formula; space group; method; shear modulus (Hill average) [GPa]; Young's modulus (Hill average) [GPa]; Poisson's ratio (Hill average); longitudinal speed of sound in a polycrystal [km/s]; transverse speed of sound in a polycrystal [km/s]; elastic Debye temperature [K]
Co₂Fe₅Ni₅; #12; EAM (force field); 51.45; 138.1; 0.342; 5.028; 2.462; 367.3